Calculated properties

Q: What does DFT (PBEsol) give for a neutral Rh vacancy (site 2 of 3) in Rh5Pt2 in I4/mmm (35-atom cell, Rh-rich)?
A: The ΔE_f is 1.52 eV.

Task: estimate the r2SCAN meta-GGA result for a neutral Fe-on-Sn antisite in FeRh2Sn in I4/mmm (32-atom cell, from the pure elements).
Answer: ΔE_f 0.95 eV